- near-interface N_O in an a-Al$_2$O$_3$/a-InGaZnO$_4$ stack, 6.5 angstroms inside the InGaZnO$_4$ (amorphous) from interface 1: HISS (remark: one site in one model; a metastable level in HSE06; the same calculation in HSE06 missed its lab check) ε(0/-1) − E$_{VBM}$, a-InGaZnO$_4$ 2.13 eV
- V_O + NH near the interface of a-SiO$_2$ on a-InGaZnO$_4$ (model no. 2), 2.3 angstroms inside the InGaZnO$_4$ (amorphous) from interface 1: TASK (remark: one site in one model; the glass itself may hold the carrier; the passivant doesn't stay bonded at the defect; includes a wider rearrangement of the stack; the same calculation in HSE06 missed its lab check) ε(+2/0) − E$_{VBM}$, a-InGaZnO$_4$ 0.52 eV